Simulation summary

According to r2SCAN+rVV10, C20H22B2N2O14 (space group P-1, no. 2) has a dE_g/dP of -143 meV/GPa, a calculated dE_g/d ln V of 2.39 eV, a calculated derivative of the smallest direct gap with respect to ln V of 0.50 eV and an incompressibility K of 16.8 GPa. According to r2SCAN, ClErMoO4 (space group C2/m, no. 12) (remark: 4f levels left out) has a dE_g/dP of 2.1 meV/GPa, a calculated dE_g/d ln V of -0.17 eV, a calculated derivative of the smallest direct gap with respect to ln V of -0.87 eV and an incompressibility K of 82.2 GPa. At the r2SCAN level, CrN3Sr2 (space group P-1, no. 2) shows a dE_g/dP of -11.1 meV/GPa, a calculated dE_g/d ln V of 1.06 eV, a calculated derivative of the smallest direct gap with respect to ln V of 1.02 eV and an incompressibility K of 94.8 GPa. At the r2SCAN level, Co2GaSbTa2 (space group I-42d, no. 122) shows a dE_g/dP of 4.2 meV/GPa, a calculated dE_g/d ln V of -0.78 eV, a calculated derivative of the smallest direct gap with respect to ln V of -0.78 eV and an incompressibility K of 188 GPa. At the r2SCAN+rVV10 level, InScTe3Zn (space group Pnma, no. 62) shows a dE_g/dP of -126 meV/GPa, a calculated dE_g/d ln V of 3.58 eV, a calculated derivative of the smallest direct gap with respect to ln V of 2.42 eV and an incompressibility K of 28.4 GPa. At the r2SCAN+U level, CaO4V2 (space group P2_1/c, no. 14) shows a dE_g/dP of -9.9 meV/GPa, a calculated dE_g/d ln V of 1.81 eV, a calculated derivative of the smallest direct gap with respect to ln V of 1.51 eV, a logarithmic volume derivative of the magnetic moment of 0.26 and an incompressibility K of 183 GPa. According to r2SCAN, Ag2F6PdSr (space group P2_1/c, no. 14) has a dE_g/dP of -37.9 meV/GPa, a calculated dE_g/d ln V of 1.71 eV, a calculated derivative of the smallest direct gap with respect to ln V of 1.62 eV and an incompressibility K of 45.2 GPa. At the r2SCAN level, GaS2Sc (space group P6_3/mmc, no. 194) shows a dE_g/dP of -123 meV/GPa, a calculated dE_g/d ln V of 6.27 eV, a calculated derivative of the smallest direct gap with respect to ln V of 4.16 eV and an incompressibility K of 51.0 GPa. At the r2SCAN+rVV10 level, TaF5 (tantalum pentafluoride) (space group C2/m, no. 12) shows a dE_g/dP of -24.1 meV/GPa, a calculated dE_g/d ln V of 0.47 eV, a calculated derivative of the smallest direct gap with respect to ln V of 0.79 eV and an incompressibility K of 19.5 GPa. At the r2SCAN+U level, FeMg2Nb2O8 (space group C2/c, no. 15) shows a dE_g/dP of -41.3 meV/GPa, a calculated dE_g/d ln V of 5.74 eV, a logarithmic volume derivative of the magnetic moment of -0.02 and an incompressibility K of 139 GPa. According to r2SCAN, CaO (space group Pm-3m) has a dE_g/dP of -2.0 meV/GPa, a calculated dE_g/d ln V of 0.24 eV, a calculated derivative of the smallest direct gap with respect to ln V of 0.42 eV and an incompressibility K of 122 GPa. Experiment gives it a bulk modulus of 130 GPa (B2, 298 K, high-pressure phase, extrapolated to zero pressure, X-ray compression). According to r2SCAN+U, BaNi(PO4)2 (space group C2/m) has a dE_g/dP of -8.1 meV/GPa, a calculated dE_g/d ln V of 0.57 eV and an incompressibility K of 70.2 GPa.